Simulation summary

| Crystal | Space group | System | Functional | Electron affinity χ [eV] |
|---|---|---|---|---|
| tetragonal barium copper fluoride (Ba$_{2}$CuF$_{6}$) | I4/mmm | (104)-oriented surface, terminated by 1.5 F (out of CuF$_{6}$) over Ba, CuF$_{4.5}$ (out of CuF$_{6}$) and Ba, from the bulk band edges | r2SCAN | 4.7 |
| monoclinic yttrium bismuth oxide (YBi$_{15}$O$_{24}$) | Pm | (011)-oriented surface, terminated by O over 2 O and 3 O, from the bulk band edges | HSE06 | 3.6 |
| Al7S10 | R32 | (11-20) surface, ending in 2 S over 2 Al, from the bulk band edges | r2SCAN | 3.8 |
| Bi2AlSe2BrCl4 | P-1 | (010) surface, ending in half a plane of Br over Cl, from the bulk band edges | r²SCAN+rVV10 | 5.0 |
| alpha-zinc pyrovanadate | C2/c | (11$\bar{1}$)-oriented surface, terminated by O over O and ZnO, from the bulk band edges | HSE06 | 4.2 |
| hexagonal yttrium aluminum carbide (YAl$_{3}$C$_{3}$) | P6$_{3}$/mmc | (10$\bar{1}$0)-oriented surface, terminated by Al$_{2}$C (out of Al$_{3}$C$_{3}$) over AlC$_{2}$ (out of Al$_{3}$C$_{3}$) and 2 Y, from the bulk band edges | r2SCAN | 3.5 |
| tetragonal rubidium tin telluride (Rb$_{2}$SnTe$_{5}$) | I4/mcm | (101)-oriented surface, terminated by half a plane of RbTe over Te, from the bulk band edges | r²SCAN+rVV10 | 3.6 |
| tetragonal strontium rhodium fluoride (SrRh$_{2}$F$_{11}$) | I4/mcm | (101)-oriented surface, terminated by F over F and F, from the bulk band edges | r2SCAN | 8.0 |